Calculations on a Sn dopant on a Sb site (Sn_Sb) in Zr5Al2Sb (Fmmm, #69) (1 in 4) with r2SCAN yield an a-axis lattice constant of 10.39 Å, a b-axis lattice constant of 10.40 Å, a unit-cell edge length c of 12.58 Å, an average distance from the dopant site to its 10 nearest neighbors of 3.053 Å and a lattice volume change on a per-atom basis of 0.219 %.

Calculations on a Ga dopant on a Ge site (Ga_Ge) in Ca2GeS4 (Ama2, #40) (1 in 4) with r2SCAN yield an a-axis lattice constant of 9.485 Å, a b-axis lattice constant of 9.882 Å, a unit-cell edge length c of 6.913 Å, an average distance from the dopant site to its 4 nearest neighbors of 2.276 Å and a lattice volume change on a per-atom basis of -0.535 %.

With PBEsol, we obtain for an As dopant on a N site (As_N) (site 6 of 7) in Hf2Ti2Cr3N7 (R3m, #160) (14.3% As) an a-axis lattice constant of 3.052 Å, a unit-cell edge length c of 54.11 Å, an average distance from the dopant site to its 6 nearest neighbors of 2.657 Å and a lattice volume change on a per-atom basis of 9.129 %.

With PBEsol, we obtain for an As dopant on a Ni site (As_Ni) in CuAu-type NiPt (12.5% As) an a-axis lattice constant of 2.720 Å, a unit-cell edge length c of 3.538 Å, an average distance from the dopant site to its 12 nearest neighbors of 2.674 Å and a lattice volume change on a per-atom basis of 1.895 %.

Calculations on Cd2ZnS2Te (P3m1) with r2SCAN yield an a-axis lattice constant of 4.220 Å and a unit-cell edge length c of 20.56 Å.

Calculations on an Al dopant on a Mg site (Al_Mg) in Mg2In9Sn (P4/mmm, #123) (1 in 4) with PBEsol yield an a-axis lattice constant of 4.645 Å, a unit-cell edge length c of 13.65 Å, an average distance from the dopant site to its 12 nearest neighbors of 3.227 Å and a lattice volume change on a per-atom basis of -0.211 %.

Calculations on a Ga dopant on an Al site (Ga_Al) (next to 3 Al, 2 Ni and 3 Pt) in PtNi3Cu2Al4 (P3m1, #156) (1 in 16) with r2SCAN yield an a-axis lattice constant of 4.012 Å, a unit-cell edge length c of 9.827 Å, an average distance from the dopant site to its 8 nearest neighbors of 2.608 Å and a lattice volume change on a per-atom basis of -0.002 %.

With r2SCAN, we obtain for Ge substituting for As in In6P3As2Sb (P1) (1 in 6) an a-axis lattice constant of 6.062 Å, a b-axis lattice constant of 7.455 Å, a unit-cell edge length c of 8.611 Å, an average distance from the dopant site to its 4 nearest neighbors of 2.596 Å and a lattice volume change on a per-atom basis of 0.039 %.

Calculations on an Au dopant on a Cu site (Au_Cu) (site 1 of 2) in Ag3Cu4 (R3, #146) (1 in 16) with r2SCAN yield an a-axis lattice constant of 7.200 Å, a unit-cell edge length c of 6.678 Å, an average distance from the dopant site to its 12 nearest neighbors of 2.770 Å and a lattice volume change on a per-atom basis of 1.665 %.

Calculations on a Ge dopant on a Ni site (Ge_Ni) in L12 Ni3Sn (1 in 24) with r2SCAN yield an a-axis lattice constant of 3.706 Å, an average distance from the dopant site to its 12 nearest neighbors of 2.627 Å and a lattice volume change on a per-atom basis of 1.428 %.

With r2SCAN, we obtain for a N dopant on a C site (N_C) (next to 1 Si) in SnSi4C3Ge2 (P3m1, #156) (1 in 9) an a-axis lattice constant of 3.483 Å, a unit-cell edge length c of 14.68 Å, an average nearest-neighbor distance at the doped site of 1.822 Å and a lattice volume change on a per-atom basis of -0.149 %.

Calculations on RuIr (P-3m1, #164) with r2SCAN yield an a-axis lattice constant of 2.724 Å, a unit-cell edge length c of 8.679 Å, a D_calc of 17.47 g cm⁻³, an average nearest-neighbor distance of 2.641 Å and a shortest interatomic distance of 2.607 Å.